DFT results

In the lab, S2Zr (P-3m1) shows a = 3.68, c = 5.85 Å (CdI2 type). With rVV10, we obtain for 1T-S₂Zr a length of lattice vector a of 3.705 angstrom and a lattice constant c of 5.823 angstrom.

Experimentally, Fe2O4Si (Pnma) has a formation enthalpy of -1480 kJ/mol (orthorhombic). With r²SCAN, we obtain for Fe₂O₄Si olivine a ΔHf of -2.01 eV per atom.